Simulation summary

| Formula | Case | Method | Remark | Total energy referenced to the bulk P42/mnm rutile phase and isolated HF molecules (T = 0 K) [meV per cation] | Energy of the parent bulk crystal relative to bulk rutile (P42/mnm) [meV per cation] |
|---|---|---|---|---|---|
| a free-standing (110) film of 12 cation layers cut from anatase (I41/amd) TiO2 | with 1 HF taken up on each face per 25 Å² cell | PBEsol on r²SCAN+rVV10 geometries | not checked against measurements; these methods wrongly put other TiO2 phases below rutile | -62.6 | -63.4 |